Simulation summary

Task: estimate the r2SCAN with HSE06 band edges result for a C atom occupying a N lattice site (C(N)) in calcium magnesium nitride (P-3m1, #164) (at the defect's most favorable μ limit).
Answer: formation energy with Fermi level in mid gap 1.86 eV

Task: estimate the r2SCAN meta-GGA result for a dilute Cu solute in TaW7 (P4/mmm, #123) (remark: it replaces W; with a chemical potential of 0.0 eV for the replaced atom).
Answer: heat of solution from its element 1.83 eV